- bare W(110), surface W atom (bonded to H and 10 W; level with the adsorbate-free surface's top heavy atom; one of 2 alike) beside reacted HCl (split into Cl (on W) and H (on W)), coverage 0.88 per nm²: RPBE ΔSCF on r2SCAN+rVV10 geometries (remark: its lab check passed, but had no case like this; other products may be lower) BE(W 4f7/2) relative to the Fermi edge with single-line experimental calibration 31.19 eV, W 4f7/2 CLS relative to the substrate component -0.21 eV